At the r²SCAN+rVV10 level, the (100) surface plane of V₂ZnBi₂O₉ in No. 36 shows a semilocal ionization energy of 8.30 eV and an electron affinity χ from a semilocal functional of 7.23 eV.
At the r²SCAN+rVV10 level, the (100) surface of NaSiBO4 in I-4 (atoms: as cut) shows a semilocal ionization energy of 10.47 eV and an electron affinity χ from a semilocal functional of 3.85 eV.
According to r²SCAN+rVV10, the (001) surface plane of In₂NH₂S₂Cl in No. 59 has a semilocal ionization energy of 6.66 eV and an electron affinity χ from a semilocal functional of 4.90 eV.
At the r²SCAN+rVV10 level, the (001) surface plane of GaIn₂LiAs₂Te₂ in No. 115 (against: TiO2) shows a semilocal ionization energy of 4.02 eV and an electron affinity χ from a semilocal functional of 3.18 eV.
According to r²SCAN+rVV10, the (11̄0) surface plane of MoWO₆ in No. 2 has a semilocal ionization energy of 8.19 eV and an electron affinity χ from a semilocal functional of 5.91 eV.
At the r²SCAN+rVV10 level, the (010) surface of TiSnF8 in Cmmm shows a semilocal ionization energy of 11.08 eV and an electron affinity χ from a semilocal functional of 6.90 eV.
According to r²SCAN+rVV10, the (110) surface plane of MoZn₃O₆ in No. 113 has a semilocal ionization energy of 7.57 eV and an electron affinity χ from a semilocal functional of 5.52 eV.
At the r²SCAN+rVV10 level, the (311) surface plane of TiPb₂O₆ in No. 60 shows a semilocal ionization energy of 7.85 eV and an electron affinity χ from a semilocal functional of 6.62 eV.
At the r²SCAN+rVV10 level, the (010) surface plane of TiTeO₅ in No. 14 shows a semilocal ionization energy of 8.60 eV and an electron affinity χ from a semilocal functional of 6.11 eV.
At the DFT-r2SCAN level, the (001) surface of Ba3SrBi2RhIrO10 in C2 (remark: from the mean of two faces 0.4 eV apart) shows a semilocal ionization energy of 2.46 eV and an electron affinity χ from a semilocal functional of 1.87 eV.
At the DFT-r2SCAN level, the (1̄12) surface plane of HfSc₂O₅ in No. 2 (against: GaAs) shows a semilocal ionization energy of 6.80 eV and an electron affinity χ from a semilocal functional of 2.33 eV.
According to r²SCAN+rVV10, the (0001) surface of Hg2PdAu2F18 in P-3 has a semilocal ionization energy of 10.43 eV and an electron affinity χ from a semilocal functional of 8.37 eV.
At the r²SCAN+rVV10 level, the (001) surface plane of Ge₃Se₅F₂ in No. 4 shows a semilocal ionization energy of 7.70 eV and an electron affinity χ from a semilocal functional of 6.09 eV.
According to r²SCAN+rVV10, the (010) surface plane of As₂S₃ in No. 14 (against: water) has a semilocal ionization energy of 5.80 eV and an electron affinity χ from a semilocal functional of 3.90 eV.
At the r²SCAN+rVV10 level, the (101̄4) surface plane of NdCsTe₂ in No. 166 (remark: 4f levels left out) shows a semilocal ionization energy of 4.49 eV and an electron affinity χ from a semilocal functional of 3.05 eV.
At the r²SCAN+rVV10 level, the (010) surface plane of Pa(OH)₅·H₂O in No. 8 (remark: a learned potential puts a cut that couldn't be used 0.10 J/m² lower) shows a semilocal ionization energy of 6.90 eV and an electron affinity χ from a semilocal functional of 3.35 eV.